Compound  Symmetry  System  Theory  Remark  Result
TiO2 in the rutile structure  -  (101) film clamped to the lattice of SnO2, space group Pc, the ideal rutile cell's axes  LDA  not checked against measurements; undoped rutile TiO2 comes out much too soft  average polar displacement of Ti along a 0.123 Å; mean Ti polar displacement along the b axis 0.000 Å; average c-axis polar displacement of titanium atoms 0.101 Å
thermal ALD recipe for NiSi2 that doses nickel 2,4-pentanedionate (Ni(acac)2), SiCl4 and H2 in that order onto the Si-terminated NiSi2(111) substrate  -  doses: 10 Pa for 2 s then 100 Pa for 10 s then 100 Pa for 10 s, with 5 s purges, acac: acetylacetonate  a mean-field microkinetic model on optB88-vdW//rev-vdW-DF2 (worse than guessing on published processes)  this model missed its lab check; the model has no sink for the precursor's carbon, so any that stays limits growth; some by-products' volatility is assumed; saturation is unsure, as dense layers rebuild the surface; no growth of NiSi2, with solid SiO2 favoured; that may be false, as this functional puts deposition too far uphill  net Ni growth per cycle at 300 °C 0.00 atoms/nm²; net Si growth per cycle at 300 °C 0.00 atoms/nm²; net Ni growth per cycle at 400 °C 0.00 atoms/nm²; net Si growth per cycle at 400 °C 0.00 atoms/nm²
elementary reaction *Al(acac)Cl2 → *Al(acac)Cl + *Cl over Al/Co-terminated CoAl(110)  -  acac: acetylacetonate  harmonic transition-state theory on RPBE//rev-vdW-DF2  the program warned about an electronic state; the saddle has no imaginary mode on a rigid slab  log10 of the reverse rate constant in s⁻¹ at 300 °C, per site at unit coverages 7.5
aqueous cleavage of the Si-O bond of SiF3-OB(OH)3⁻ (a cluster model of borosilicate glass) by water  -  microsolvated by 3 additional waters, in pure water, associative channel  ωB97M-V/SMD//B3LYP-D4  this method missed its lab check  relative Gibbs energy of the post-reaction complex (25 °C, separated reactants as zero) -1.2 kJ/mol
zinc-blende InP  F-43m  vacancy of In, charge -2, spin 1/2, about C3v symmetry, nucleus: In with 4 P at 2.53 to 2.60 Å, 6.37 Å from the atom with the most spin, mean of 3 alike  HSE06  -  net spin within the atom's Voronoi cell 0.005 electrons; site-projected net spin of s character (PAW sphere) 0.001 electrons; p-orbital spin population in the atom's PAW sphere 0.005 electrons
clean Ru(0001)  -  HfCl4 adsorbed on a full inhibitor layer of butylamine (bound by BuNH2 → C4H10N* + ½ H2; 2.5 per nm²), 1.57 nm² supercell, gas pressure 10 Pa  transition-state theory on optB88-vdW//r2SCAN+rVV10  not checked against measurements; with estimated vibrations  log10 θ_eq of the intact molecule at 250 °C, neglecting reactions -4.1
cristobalite-like GeSe2  I-42d  N substituting for Se  HSE06  -  shortest N–Ge bond length, q = +1 1.87 Å; magnitude of the N displacement from its lattice site for defect charge +1 1.01 Å; shortest N–Ge bond length, q = 0 1.85 Å; magnitude of the N displacement from its lattice site for defect charge 0 0.68 Å; shortest N–Ge bond length, q = -1 1.78 Å; magnitude of the N displacement from its lattice site for defect charge -1 0.48 Å
zeta-Nb2O5  -  F substituting for O, occupying 8f with 2 Nb neighbours at an average 1.94 Å  DD-RSH-CAM  this method missed its lab check on levels  0–0 transition energy for hole capture starting from charge state 0 4.27 eV; structural relaxation energy after a defect of charge 0 captures a hole 1.01 eV; mean energy of the phonons coupled to hole capture by a centre of charge 0 91 meV; lower-bound estimate of the Huang–Rhys parameter S for hole trapping in charge state 0 11.1; classical hole capture barrier (q = 0) 2.64 eV; PL band maximum ħω_max for radiative capture of a VBM hole in charge state 0 3.26 eV
unsupported (100) nanosheet comprising 6 cationic layers of orthorhombic Pca21-ZrO2  -  polar axis [001], H2O-covered surfaces (2 H2O/26 Å² each)  LDA on r2SCAN+rVV10 geometries  not checked against measurements  excess energy over the bulk monoclinic (P21/c) polymorph and free H2O molecules at 0 K -88.0 meV per cation; relative energy of the parent bulk polymorph, referenced to bulk monoclinic P21/c 40.1 meV per cation
nitrogen substituting for oxygen in amorphous InGaZnO4  -  fourfold oxygen site, bonds of 1.92, 1.95 and 2.22 Å to Zn and 2.09 Å to In before defect formation  DD-PBE0  a learned potential made the glass; not checked against measurements, and a related check on crystals missed; one site in one model  (+/−) defect level below the bottom of the conduction band 1.16 eV; (+/−) defect level above the top of the valence band 2.35 eV
a-InGaO (In:Ga = 1:1)  -  In atom (neighbours O at 2.06, 2.11, 2.12, 2.28 and 2.37 Å; nearest metal In at 3.20 Å; 2.33 Å from the defect) at an O vacancy (charge +1; the missing O was bonded to 2 In and 1 Ga; nearest metals In at 2.1 Å, In at 2.3 Å, Ga at 3.3 Å, In at 3.4 Å and In at 3.6 Å)  HSE06 on r2SCAN geometries  not checked against measurements; a learned potential made the glass; it may ionize in a larger cell; this method's Ga and In couplings were 30 to 70% too small in two measured radicals; the isotropic part lacks core polarization; this form is never the stable one in HSE06  isotropic part of the ¹¹⁵In hyperfine tensor 508 MHz; principal ¹¹⁵In hyperfine coupling constant of least magnitude 499 MHz; second-strongest principal hyperfine coupling to the indium-115 nucleus 500 MHz; largest-magnitude principal value of the ¹¹⁵In hyperfine tensor 526 MHz
Σ53 (6-41)[11-2] symmetric tilt grain boundary in CsCl-type RhAl  -  -  r2SCAN  not checked against measurements  separation work 2.82 J m-2
2H-Se2W  -  interstitial Al  r2SCAN+rVV10 with HSE06 band edges  a lower state may be missing; a further charge may be stable  upper limit of the stable charge-state range 2 e; q_min (lowest stable charge state) 0.00 e
the reaction SiClI2* → SiI2* + Cl* on Si-terminated TiSi(210) (axes b < c < a)  -  -  harmonic transition-state theory on optB88-vdW//rev-vdW-DF2  the same calculation in rev-vdW-DF2 missed its lab check on barriers; a bond is so stretched that an adsorbate may be little more than its pieces; only an estimate, as no saddle converged  log10 of the reverse rate constant in s⁻¹ at 300 °C, per site at unit coverages 10.9
gas-phase reaction Ag(dmap) + H2O → Ag(OH) + Hdmap  -  dmap: 1-dimethylamino-2-propoxo  transition-state theory on r2SCAN-D4//PBE0-D3(BJ)  not checked against measurements; the saddle lies below the separated products; the reactants first form a complex; the barrier from the reactants' complex may be much higher  lg(k′/s⁻¹) at 200 °C and 100 Pa coreactant partial pressure, pseudo-first-order 3.6; lg(k′/s⁻¹) at 300 °C and 100 Pa coreactant partial pressure, pseudo-first-order 4.3; lg(k′/s⁻¹) at 400 °C and 100 Pa coreactant partial pressure, pseudo-first-order 4.8
aqueous cleavage of the Si-O bond of Si(CH2SiH3)(OH)2-OSiH3 (a cluster model of a low-k film or a silane's monolayer) by HF with H3O⁺  -  extra explicit H2O: 3, etchant: 1 mol/L, preassociated, mechanism: associative  LC-ωPBE-D3(BJ)/SMD//B3LYP-D4  this method missed its lab check  complexation free energy at 25 °C (reactant complex minus separated reactants) 18.5 kJ/mol; relative Gibbs free energy of TS1 (Si-F bond forming and 3 H transfers, 25 °C, separated reactants set to zero) 77.0 kJ/mol; free energy of intermediate 1 (adduct) at 25 °C with respect to the separated reactants 34.1 kJ/mol; ΔG(IM2) relative to isolated reactants (adduct, T = 25 °C) 29.2 kJ/mol; free energy of the H-transfer transition state TS3 relative to the isolated reactants at 25 °C 49.3 kJ/mol; G_rel of the 3rd intermediate (adduct, T = 25 °C, zero at isolated reactants) 44.9 kJ/mol
N2OSi2  Cmc2_1  vacancy on the N sublattice neighboring B substituting for Si, net charge 0 e  r2SCAN  -  Bader charge of one O atom 1.8 Å from the defect center -1.63 e; Bader charge of one N atom 1.9 Å from the defect center -2.26 e; Bader charge of one N atom 2.0 Å from the defect center -2.29 e; Bader charge of one Si atom 2.4 Å from the defect center 2.32 e; Bader charge of one Si atom 2.5 Å from the defect center 2.38 e; Bader charge of one Si atom 2.8 Å from the defect center 3.12 e
diamond cubic Si  Fd-3m  substitutional C atom neighboring a substitutional Au atom, charge -1, spin 1, about C3v symmetry, nucleus: Si with 4 Si at 2.36 Å, 7.69 Å from the atom with the most spin, mean of 6 alike  r2SCAN on HSE06 geometries  -  net spin within the atom's Voronoi cell 0.015 electrons
Zr  P63/mmc  Ni on Zr's site at the I2 stacking fault on (0001)  r2SCAN  this method missed its lab check; a lower structure may be missing  change in fault energy per 1% of sites, estimated for a dilute random solid solution -11.9 mJ/m²
C  Fd-3m  substitutional Mg atom, charge -1, spin 1/2, about C3v symmetry, nucleus: C with 3 C at 1.48 to 1.49 Å and 1 Mg at 1.83 Å, 3.03 Å from the atom with the most spin, mean of 3 alike  HSE06  -  ¹³C hyperfine A-tensor eigenvalue closest to zero 1.32 MHz; intermediate-magnitude principal value of the ¹³C hyperfine tensor 1.36 MHz; principal ¹³C hyperfine coupling constant of largest magnitude 18.0 MHz; core-polarization contribution to the ¹³C isotropic hyperfine coupling constant -5.94 MHz
Hf  P6_3/mmc  N at a vacancy trap site, nearest neighbors of N: 5 Hf  PBEsol on rescaled r2SCAN geometries  not checked against measurements; a site further from the vacancy may bind it more  binding energy of interstitial nitrogen to the vacancy excluding ZPE (positive for attraction) -0.53 eV; N–vacancy binding energy (relative to interstitial N, positive for attraction, with r2SCAN ZPE correction) -0.52 eV
α-Al2O3 (surface orientation (0001), no adsorbates)  -  ordered monolayer of the thiol C2H6S (R-SH → RS* + H*, R = ethyl, H* on a surface anion), molecules packed at 3.41 per nm², 2 to a cell  BEEF-vdW on rev-vdW-DF2 geometries  this kind of calculation missed its lab check; such changes were mostly too negative  ΔWF upon coating (vacuum-level offset, band bending not included) 1.21 eV
a 6-atom Al cluster on Rh(111)  -  lowest heaped or upright form  PBEsol  -  minimum Al-Al interatomic distance in the cluster 2.59 Å; d_min(Rh_surf) 2.36 Å; Bader charge transfer from the cluster to the support (positive when the cluster loses electrons) 5.45 e; net Hirshfeld spin moment of the cluster 0.0 μ_B; adhesion energy relative to the free cluster frozen in its supported geometry (positive = bound) 16.76 eV
PdAl2  Fm-3m  averaged over orientations, single crystal with fully diffuse surfaces  RPBE + a Boltzmann size-effect model  not checked against measurements; its bulk resistivity comes from a calculation that missed its lab check  line resistivity at 295 K (5 nm CD, aspect ratio 1) 22.4 μΩ cm; line resistivity at 295 K (10 nm CD, aspect ratio 1) 14.5 μΩ cm; line resistivity at 295 K (20 nm CD, aspect ratio 1) 10.5 μΩ cm; line resistivity at 295 K (50 nm CD, aspect ratio 1) 8.13 μΩ cm